Computed values

## a free-standing (110) film of 12 cation layers cut from anatase (I41/amd) TiO2, with 3 H2O taken up on each face per 25 Å² cell
r2SCAN+rVV10 results
remark: not checked against measurements; some molecules are loosely bound and turn easily; sensitive to the arrangement of H
average bond distance in metal layer 7 counting from the face with the higher vacuum energy: 1.945 Å
average bond distance in metal layer 8 counting from the face with the higher vacuum energy: 1.944 Å
average bond distance in metal layer 9 counting from the face with the higher vacuum energy: 1.946 Å
average bond distance in metal layer 10 counting from the face with the higher vacuum energy: 1.943 Å
average bond distance in metal layer 11 counting from the face with the higher vacuum energy: 1.952 Å
average bond distance in metal layer 12 counting from the face with the higher vacuum energy: 1.931 Å